| formula | space group | system | functional | theoretical band gap [eV] | lab value |
|---|---|---|---|---|---|
| orthorhombic zinc metatitanate | Cmc2<sub>1</sub>, orthorhombic | - | r²SCAN+D3(BJ) | 2.79 | ZnTiO3 (R-3): band gap 3.1 eV |
| Li2LaAlO4 | I-42m | +2.4% biaxial strain in the (110) plane, other dimensions held | DFT-HSE06 | 6.36 | - |